Computed values

With r2SCAN, we obtain for an O atom (bonded to 2 In and 2 Zn; 3.23 Å from the defect) at an O vacancy holding two H (charge +2; as one H on metal and a hydroxyl; the missing O was bonded to 2 Ga and 1 Zn; nearest metals Ga at 1.8 Å, Zn at 1.9 Å, Ga at 2.4 Å, In at 2.8 Å and Zn at 3.6 Å) in amorphous InGaZnO4 (cooled at 270 K/ps) (remark: not checked against measurements; a learned potential made the glass; includes a lasting rearrangement of the glass; without the cell's charged background, about 0.2 eV higher per unit of positive charge; with the core hole its sign may differ) an initial-state O 1s binding-energy shift (relative to its element's mean in the defect-free film) of -0.16 eV and an initial-state O 1s binding-energy shift (relative to the same atom without the defect) of 0.16 eV.